| compound | case | functional | remark | result |
|---|---|---|---|---|
| gaseous PH2(NHMe) | name: (methylamino)phosphine | G0W0@ωB97X-D3(BJ)//ωB97X-D3(BJ) | - | ionisation energy of occupied level 7, counted from the highest, degenerate levels grouped 16.4 eV |
| gaseous GeCl3(acac) | name: (acetylacetonato)trichlorogermane | G0W0@ωB97X-D3(BJ)//ωB97X-D3(BJ) | - | ionisation energy of occupied level 7, counted from the highest, degenerate levels grouped 12.0 eV; ionisation energy of occupied level 8, counted from the highest, degenerate levels grouped 12.4 eV; ionisation energy of occupied level 9, counted from the highest, degenerate levels grouped 13.2 eV; ionisation energy of occupied level 10, counted from the highest, degenerate levels grouped 13.5 eV; ionisation energy of occupied level 11, counted from the highest, degenerate levels grouped 13.8 eV; ionisation energy of occupied level 12, counted from the highest, degenerate levels grouped 14.5 eV |
| gaseous SeMeCl | name: chloro(methyl)selenium | G0W0@ωB97X-D3(BJ)//ωB97X-D3(BJ) | not checked against measurements | ionisation energy of occupied level 7, counted from the highest, degenerate levels grouped 20.6 eV; ionisation energy of occupied level 8, counted from the highest, degenerate levels grouped 23.9 eV; ionisation energy of occupied level 9, counted from the highest, degenerate levels grouped 26.0 eV |
| gaseous SiH3(dmae) | name: (2-dimethylaminoethoxy)silane | G0W0@ωB97X-D3(BJ)//ωB97X-D3(BJ) | - | ionisation energy of occupied level 7, counted from the highest, degenerate levels grouped 13.6 eV; ionisation energy of occupied level 8, counted from the highest, degenerate levels grouped 14.4 eV; ionisation energy of occupied level 9, counted from the highest, degenerate levels grouped 14.6 eV; ionisation energy of occupied level 10, counted from the highest, degenerate levels grouped 15.0 eV; ionisation energy of occupied level 11, counted from the highest, degenerate levels grouped 15.3 eV; ionisation energy of occupied level 12, counted from the highest, degenerate levels grouped 16.0 eV |
| gaseous WF6(thf) | name: hexafluoro(tetrahydrofuran)tungsten | G0W0@ωB97X-D3(BJ)//ωB97X-D3(BJ) | not checked against measurements | ionisation energy of occupied level 7, counted from the highest, degenerate levels grouped 14.2 eV; ionisation energy of occupied level 8, counted from the highest, degenerate levels grouped 14.5 eV; ionisation energy of occupied level 9, counted from the highest, degenerate levels grouped 15.0 eV; ionisation energy of occupied level 10, counted from the highest, degenerate levels grouped 15.2 eV; ionisation energy of occupied level 11, counted from the highest, degenerate levels grouped 15.3 eV; ionisation energy of occupied level 12, counted from the highest, degenerate levels grouped 15.6 eV |
| gaseous ScCl2(NEt2) | name: dichloro(diethylamido)scandium | G0W0@ωB97X-D3(BJ)//ωB97X-D3(BJ) | not checked against measurements | ionisation energy of occupied level 7, counted from the highest, degenerate levels grouped 12.9 eV; ionisation energy of occupied level 8, counted from the highest, degenerate levels grouped 13.1 eV; ionisation energy of occupied level 9, counted from the highest, degenerate levels grouped 13.8 eV; ionisation energy of occupied level 10, counted from the highest, degenerate levels grouped 14.2 eV; ionisation energy of occupied level 11, counted from the highest, degenerate levels grouped 14.9 eV; ionisation energy of occupied level 12, counted from the highest, degenerate levels grouped 15.3 eV |
| gaseous Fe(CO)4(SMe2) | name: tetracarbonyl(dimethyl sulfide)iron | G0W0@ωB97X-D3(BJ)//ωB97X-D3(BJ) | not checked against measurements | ionisation energy of occupied level 7, counted from the highest, degenerate levels grouped 14.1 eV; ionisation energy of occupied level 8, counted from the highest, degenerate levels grouped 14.2 eV; ionisation energy of occupied level 9, counted from the highest, degenerate levels grouped 15.0 eV; ionisation energy of occupied level 10, counted from the highest, degenerate levels grouped 15.2 eV; ionisation energy of occupied level 11, counted from the highest, degenerate levels grouped 15.7 eV; ionisation energy of occupied level 12, counted from the highest, degenerate levels grouped 15.8 eV |
| gaseous BEtCl2 | name: dichloro(ethyl)borane | G0W0@ωB97X-D3(BJ)//ωB97X-D3(BJ) | - | ionisation energy of occupied level 7, counted from the highest, degenerate levels grouped 14.8 eV; ionisation energy of occupied level 8, counted from the highest, degenerate levels grouped 15.7 eV; ionisation energy of occupied level 9, counted from the highest, degenerate levels grouped 17.1 eV |
| gaseous InMe(iPr) | name: isopropyl(methyl)indium | G0W0@ωB97X-D3(BJ)//ωB97X-D3(BJ) | not checked against measurements | ionisation energy of occupied level 7, counted from the highest, degenerate levels grouped 12.1 eV; ionisation energy of occupied level 8, counted from the highest, degenerate levels grouped 13.6 eV; ionisation energy of occupied level 9, counted from the highest, degenerate levels grouped 14.0 eV; ionisation energy of occupied level 10, counted from the highest, degenerate levels grouped 15.0 eV; ionisation energy of occupied level 11, counted from the highest, degenerate levels grouped 15.3 eV; ionisation energy of occupied level 12, counted from the highest, degenerate levels grouped 18.7 eV |
| gaseous VO2Cl | name: chlorodioxovanadium | G0W0@ωB97X-D3(BJ)//ωB97X-D3(BJ) | not checked against measurements | ionisation energy of occupied level 7, counted from the highest, degenerate levels grouped 14.2 eV; ionisation energy of occupied level 8, counted from the highest, degenerate levels grouped 14.6 eV; ionisation energy of occupied level 9, counted from the highest, degenerate levels grouped 15.0 eV; ionisation energy of occupied level 10, counted from the highest, degenerate levels grouped 25.0 eV; ionisation energy of occupied level 11, counted from the highest, degenerate levels grouped 29.0 eV |
| gaseous GeMe(vinyl) | name: methyl(vinyl)germanium | G0W0@ωB97X-D3(BJ)//ωB97X-D3(BJ) | - | ionisation energy of occupied level 7, counted from the highest, degenerate levels grouped 19.0 eV |
| gaseous Rh(OMe) | name: methoxorhodium | G0W0@ωB97X-D3(BJ)//ωB97X-D3(BJ) | not checked against measurements | ionisation energy of occupied level 7, counted from the highest, degenerate levels grouped 10.3 eV; ionisation energy of occupied level 8, counted from the highest, degenerate levels grouped 11.2 eV; ionisation energy of occupied level 9, counted from the highest, degenerate levels grouped 14.3 eV; ionisation energy of occupied level 10, counted from the highest, degenerate levels grouped 14.7 eV; ionisation energy of occupied level 11, counted from the highest, degenerate levels grouped 14.8 eV; ionisation energy of occupied level 12, counted from the highest, degenerate levels grouped 14.9 eV |
| gaseous SbO(OH)2 | name: dihydroxooxoantimony | G0W0@ωB97X-D3(BJ)//ωB97X-D3(BJ) | not checked against measurements | ionisation energy of occupied level 7, counted from the highest, degenerate levels grouped 14.7 eV; ionisation energy of occupied level 8, counted from the highest, degenerate levels grouped 15.6 eV; ionisation energy of occupied level 9, counted from the highest, degenerate levels grouped 17.2 eV; ionisation energy of occupied level 10, counted from the highest, degenerate levels grouped 19.2 eV; ionisation energy of occupied level 11, counted from the highest, degenerate levels grouped 28.2 eV; ionisation energy of occupied level 12, counted from the highest, degenerate levels grouped 30.5 eV |
| gaseous AlCl(OtBu) | name: (tert-butoxo)chloroaluminium | G0W0@ωB97X-D3(BJ)//ωB97X-D3(BJ) | not checked against measurements | ionisation energy of occupied level 7, counted from the highest, degenerate levels grouped 13.3 eV; ionisation energy of occupied level 8, counted from the highest, degenerate levels grouped 13.5 eV; ionisation energy of occupied level 9, counted from the highest, degenerate levels grouped 14.0 eV; ionisation energy of occupied level 10, counted from the highest, degenerate levels grouped 14.3 eV; ionisation energy of occupied level 11, counted from the highest, degenerate levels grouped 14.5 eV; ionisation energy of occupied level 12, counted from the highest, degenerate levels grouped 15.6 eV |
| gaseous MnOCl2 | name: dichlorooxomanganese | G0W0@ωB97X-D3(BJ)//ωB97X-D3(BJ) | not checked against measurements | ionisation energy of occupied level 7, counted from the highest, degenerate levels grouped 12.6 eV; ionisation energy of occupied level 8, counted from the highest, degenerate levels grouped 12.9 eV; ionisation energy of occupied level 9, counted from the highest, degenerate levels grouped 13.0 eV; ionisation energy of occupied level 10, counted from the highest, degenerate levels grouped 13.1 eV; ionisation energy of occupied level 11, counted from the highest, degenerate levels grouped 13.4 eV; ionisation energy of occupied level 12, counted from the highest, degenerate levels grouped 13.9 eV |
| gaseous BMe2(CH2SiMe3) | name: dimethyl(trimethylsilylmethyl)borane | G0W0@ωB97X-D3(BJ)//ωB97X-D3(BJ) | - | ionisation energy of occupied level 7, counted from the highest, degenerate levels grouped 14.2 eV; ionisation energy of occupied level 8, counted from the highest, degenerate levels grouped 14.6 eV; ionisation energy of occupied level 9, counted from the highest, degenerate levels grouped 14.8 eV; ionisation energy of occupied level 10, counted from the highest, degenerate levels grouped 15.2 eV; ionisation energy of occupied level 11, counted from the highest, degenerate levels grouped 15.5 eV |
| gaseous MoSCl | name: chlorosulfidomolybdenum | G0W0@ωB97X-D3(BJ)//ωB97X-D3(BJ) | not checked against measurements | ionisation energy of occupied level 7, counted from the highest, degenerate levels grouped 11.1 eV; ionisation energy of occupied level 8, counted from the highest, degenerate levels grouped 11.3 eV; ionisation energy of occupied level 9, counted from the highest, degenerate levels grouped 12.1 eV; ionisation energy of occupied level 10, counted from the highest, degenerate levels grouped 12.4 eV; ionisation energy of occupied level 11, counted from the highest, degenerate levels grouped 13.2 eV; ionisation energy of occupied level 12, counted from the highest, degenerate levels grouped 13.5 eV |
| gaseous NbCl2 | name: niobium dichloride | G0W0@ωB97X-D3(BJ)//ωB97X-D3(BJ) | not checked against measurements | ionisation energy of occupied level 7, counted from the highest, degenerate levels grouped 24.4 eV; ionisation energy of occupied level 8, counted from the highest, degenerate levels grouped 24.9 eV |
| gaseous Ge(OEt)4 | name: tetraethoxygermane | G0W0@ωB97X-D3(BJ)//ωB97X-D3(BJ) | - | ionisation energy of occupied level 7, counted from the highest, degenerate levels grouped 13.5 eV; ionisation energy of occupied level 8, counted from the highest, degenerate levels grouped 13.8 eV; ionisation energy of occupied level 9, counted from the highest, degenerate levels grouped 14.4 eV; ionisation energy of occupied level 10, counted from the highest, degenerate levels grouped 14.9 eV; ionisation energy of occupied level 11, counted from the highest, degenerate levels grouped 15.1 eV; ionisation energy of occupied level 12, counted from the highest, degenerate levels grouped 15.5 eV |
| gaseous MoCl5(NH2) | name: amidopentachloromolybdenum | G0W0@ωB97X-D3(BJ)//ωB97X-D3(BJ) | not checked against measurements | ionisation energy of occupied level 7, counted from the highest, degenerate levels grouped 13.0 eV; ionisation energy of occupied level 8, counted from the highest, degenerate levels grouped 13.4 eV; ionisation energy of occupied level 9, counted from the highest, degenerate levels grouped 14.1 eV; ionisation energy of occupied level 10, counted from the highest, degenerate levels grouped 14.4 eV; ionisation energy of occupied level 11, counted from the highest, degenerate levels grouped 14.7 eV; ionisation energy of occupied level 12, counted from the highest, degenerate levels grouped 16.1 eV |
| gaseous HfCpH2 | name: (cyclopentadienyl)dihydridohafnium | G0W0@ωB97X-D3(BJ)//ωB97X-D3(BJ) | not checked against measurements | ionisation energy of occupied level 7, counted from the highest, degenerate levels grouped 13.7 eV; ionisation energy of occupied level 8, counted from the highest, degenerate levels grouped 14.1 eV; ionisation energy of occupied level 9, counted from the highest, degenerate levels grouped 14.3 eV; ionisation energy of occupied level 10, counted from the highest, degenerate levels grouped 18.0 eV; ionisation energy of occupied level 11, counted from the highest, degenerate levels grouped 18.5 eV; ionisation energy of occupied level 12, counted from the highest, degenerate levels grouped 23.1 eV |
| gaseous Si(allyl)Me3 | name: (allyl)trimethylsilane | G0W0@ωB97X-D3(BJ)//ωB97X-D3(BJ) | - | ionisation energy of occupied level 7, counted from the highest, degenerate levels grouped 13.9 eV; ionisation energy of occupied level 8, counted from the highest, degenerate levels grouped 14.3 eV; ionisation energy of occupied level 9, counted from the highest, degenerate levels grouped 14.6 eV; ionisation energy of occupied level 10, counted from the highest, degenerate levels grouped 14.7 eV; ionisation energy of occupied level 11, counted from the highest, degenerate levels grouped 15.6 eV; ionisation energy of occupied level 12, counted from the highest, degenerate levels grouped 15.9 eV |
| gaseous LaF3 | name: lanthanum trifluoride | G0W0@ωB97X-D3(BJ)//ωB97X-D3(BJ) | not checked against measurements | ionisation energy of occupied level 7, counted from the highest, degenerate levels grouped 34.7 eV |
| gaseous SiMe3Et | name: ethyltrimethylsilane | G0W0@ωB97X-D3(BJ)//ωB97X-D3(BJ) | - | ionisation energy of occupied level 7, counted from the highest, degenerate levels grouped 14.3 eV; ionisation energy of occupied level 8, counted from the highest, degenerate levels grouped 14.7 eV; ionisation energy of occupied level 9, counted from the highest, degenerate levels grouped 15.2 eV; ionisation energy of occupied level 10, counted from the highest, degenerate levels grouped 15.8 eV |
| gaseous PCl2(NEtMe) | name: dichloro(ethylmethylamino)phosphine | G0W0@ωB97X-D3(BJ)//ωB97X-D3(BJ) | - | ionisation energy of occupied level 7, counted from the highest, degenerate levels grouped 13.1 eV; ionisation energy of occupied level 8, counted from the highest, degenerate levels grouped 13.5 eV; ionisation energy of occupied level 9, counted from the highest, degenerate levels grouped 13.9 eV; ionisation energy of occupied level 10, counted from the highest, degenerate levels grouped 14.3 eV; ionisation energy of occupied level 11, counted from the highest, degenerate levels grouped 14.5 eV; ionisation energy of occupied level 12, counted from the highest, degenerate levels grouped 15.1 eV |
| gaseous Ru(OMe) | name: methoxoruthenium | G0W0@ωB97X-D3(BJ)//ωB97X-D3(BJ) | not checked against measurements | ionisation energy of occupied level 7, counted from the highest, degenerate levels grouped 9.5 eV; ionisation energy of occupied level 8, counted from the highest, degenerate levels grouped 9.6 eV; ionisation energy of occupied level 9, counted from the highest, degenerate levels grouped 9.9 eV; ionisation energy of occupied level 10, counted from the highest, degenerate levels grouped 10.9 eV; ionisation energy of occupied level 11, counted from the highest, degenerate levels grouped 14.0 eV; ionisation energy of occupied level 12, counted from the highest, degenerate levels grouped 14.7 eV |
| gaseous Se(NH2) | name: amidoselenium | G0W0@ωB97X-D3(BJ)//ωB97X-D3(BJ) | not checked against measurements | ionisation energy of occupied level 7, counted from the highest, degenerate levels grouped 14.7 eV; ionisation energy of occupied level 8, counted from the highest, degenerate levels grouped 18.0 eV; ionisation energy of occupied level 9, counted from the highest, degenerate levels grouped 20.7 eV; ionisation energy of occupied level 10, counted from the highest, degenerate levels grouped 21.5 eV; ionisation energy of occupied level 11, counted from the highest, degenerate levels grouped 28.0 eV |
| gaseous NiCl2(cod) | name: dichloro(1,5-cyclooctadiene)nickel | G0W0@ωB97X-D3(BJ)//ωB97X-D3(BJ) | not checked against measurements | ionisation energy of occupied level 7, counted from the highest, degenerate levels grouped 10.9 eV; ionisation energy of occupied level 8, counted from the highest, degenerate levels grouped 10.9 eV; ionisation energy of occupied level 9, counted from the highest, degenerate levels grouped 11.0 eV; ionisation energy of occupied level 10, counted from the highest, degenerate levels grouped 11.1 eV; ionisation energy of occupied level 11, counted from the highest, degenerate levels grouped 12.0 eV; ionisation energy of occupied level 12, counted from the highest, degenerate levels grouped 12.1 eV |
| gaseous MoOS | name: oxosulfidomolybdenum | G0W0@ωB97X-D3(BJ)//ωB97X-D3(BJ) | not checked against measurements | ionisation energy of occupied level 7, counted from the highest, degenerate levels grouped 11.1 eV; ionisation energy of occupied level 8, counted from the highest, degenerate levels grouped 13.0 eV; ionisation energy of occupied level 9, counted from the highest, degenerate levels grouped 13.3 eV; ionisation energy of occupied level 10, counted from the highest, degenerate levels grouped 13.6 eV; ionisation energy of occupied level 11, counted from the highest, degenerate levels grouped 20.1 eV; ionisation energy of occupied level 12, counted from the highest, degenerate levels grouped 27.9 eV |
| gaseous SbHMe | name: hydrido(methyl)antimony | G0W0@ωB97X-D3(BJ)//ωB97X-D3(BJ) | not checked against measurements | ionisation energy of occupied level 7, counted from the highest, degenerate levels grouped 17.6 eV; ionisation energy of occupied level 8, counted from the highest, degenerate levels grouped 22.6 eV |
| gaseous BCpCl2 | name: dichloro(cyclopentadienyl)borane | G0W0@ωB97X-D3(BJ)//ωB97X-D3(BJ) | - | ionisation energy of occupied level 7, counted from the highest, degenerate levels grouped 13.7 eV; ionisation energy of occupied level 8, counted from the highest, degenerate levels grouped 14.2 eV; ionisation energy of occupied level 9, counted from the highest, degenerate levels grouped 14.5 eV; ionisation energy of occupied level 10, counted from the highest, degenerate levels grouped 15.2 eV; ionisation energy of occupied level 11, counted from the highest, degenerate levels grouped 16.9 eV; ionisation energy of occupied level 12, counted from the highest, degenerate levels grouped 17.6 eV |
| gaseous Ta(SH)3 | name: tris(sulfanyl)tantalum | G0W0@ωB97X-D3(BJ)//ωB97X-D3(BJ) | not checked against measurements; a ground state's spin is unsure | ionisation energy of occupied level 7, counted from the highest, degenerate levels grouped 22.3 eV; ionisation energy of occupied level 8, counted from the highest, degenerate levels grouped 22.7 eV |